First-principles data

| crystal | space group | theory | calculated minimum direct band gap (G0W0+SOC) [eV] | calculated minimum direct gap minus fundamental gap from G0W0 with spin-orbit coupling [eV] |
|---|---|---|---|---|
| cubic BaZrO3 | Pm-3m, #221 | G₀W₀@r2SCAN (with r2SCAN's spin-orbit coupling added) | 5.42 | 0.27 |